Simulation summary

amorphous P1O2.14N0.24 on 4H-SiC / r2SCAN with hybrid band edges (remark: a learned potential made the glass; this method failed a lab check: barrier for electrons) / ΔEc (P1O2.14N0.24 minus 4H-SiC) 4.286 eV
In in contact with AlGaSb2(110) / r2SCAN with HSE06 band edges (remark: this method failed a lab check: a barrier's change between two contacts on one III–V crystal; this method failed a lab check: a barrier's change between two nitrides or other such compounds on Si or Ge) / Schottky barrier to the conduction band 0.62 eV / Schottky barrier to the valence band 0.22 eV
monolayer MoSSe (S side down) on a Pt(100) electrode / r2SCAN+rVV10 with HSE06 band edges (remark: this method failed a lab check: a barrier's change between two contacts, against spectra) / Schottky barrier to the conduction band 0.79 eV / Schottky barrier to the valence band 1.157 eV
Ag(111) on top of MgCO3(10−14) / r2SCAN+rVV10 with HSE06 band edges / Schottky barrier to the conduction band 2.73 eV
P-for-Ge/Si substitution at the Ti5Si3(0001)/Si0.5Ge0.5(111) heterointerface, 1.88 × 10¹⁴ atoms per square centimeter / HSE06 (remark: another sort of site lies lower; an idealized interface; the same calculation in r2SCAN failed its lab check) / Schottky barrier height for electrons 0.58 eV / p-type Schottky barrier height 0.34 eV
TaNi2Ga in contact with β-Ga2O3(100) / r2SCAN with HSE06 band edges (remark: this method failed its lab check) / Schottky barrier to the conduction band 0.46 eV / Schottky barrier to the valence band 3.72 eV
C15 ZrW2(111)/loellingite FeAs2(001) Schottky contact / r2SCAN+rVV10 with HSE06 band edges (remark: this method failed a lab check: a barrier's change between two metals on one substrate) / Schottky barrier to the conduction band 0.79 eV / Schottky barrier to the valence band 0.54 eV
4H-SiC channel with an a-AlO0.6N0.6 dielectric / r2SCAN with hybrid band edges (remark: a learned potential made the glass; this method failed a lab check: barrier for electrons) / ΔEc (AlO0.6N0.6 minus 4H-SiC) 0.34 eV
TaCr2 in contact with α-Ga2O3(0001) / r2SCAN with HSE06 band edges (remark: this method failed its lab check) / Schottky barrier to the conduction band 0.30 eV / Schottky barrier to the valence band 4.33 eV
TiC in contact with CdZnTe2(001) / r2SCAN with HSE06 band edges (remark: this method failed a lab check: a barrier's change between two contacts on one III–V crystal; this method failed a lab check: a barrier's change between two nitrides or other such compounds on Si or Ge) / Schottky barrier to the conduction band 0.53 eV / Schottky barrier to the valence band 0.94 eV
LaCu2 in contact with AlN(0001) / r2SCAN with HSE06 band edges (remark: this method failed its lab check) / Schottky barrier to the conduction band 2.49 eV / Schottky barrier to the valence band 3.12 eV
W in contact with AlGaSb2(001) / r2SCAN with HSE06 band edges (remark: this method failed a lab check: a barrier's change between two contacts on one III–V crystal; this method failed a lab check: a barrier's change between two nitrides or other such compounds on Si or Ge) / Schottky barrier to the conduction band 0.61 eV / Schottky barrier to the valence band 0.24 eV